{"formula": "a-Al2O3 with an OH site density of 7.2 sites/nm²", "case": "reaction [C5H7O2]* + Mo(CO)6 → [C5H7O2]Mo(CO)5* + CO at a full inhibitor layer of acetylacetone (enol) (bound by Hacac + OH* → C5H7O2* + H2O; 3.6 per nm²), 1.11 nm² cell", "xc": "ωB97M-V//r²SCAN+rVV10", "remark": "not checked against measurements; one patch of a glass that a learned potential made; the slab has a lower form", "transition-state energy (relative to the separated reactants) [eV]": 0.71, "activation barrier (from the adsorbed state) [eV]": 1.23, "reaction energy (from the separated reactants to the adsorbed products) [eV]": 0.30, "reaction energy (from the separated reactants to the separated products) [eV]": 0.31}
{"formula": "wurtzite AlN with 16.7% B on the cation sublattice", "case": "stress-free, one quasi-random Al40B8N48 cell", "xc": "DFT (LDA)", "remark": "the same calculation in r2SCAN+rVV10 missed its lab check", "optical permittivity perpendicular to c": 4.60, "optical permittivity along c": 4.80}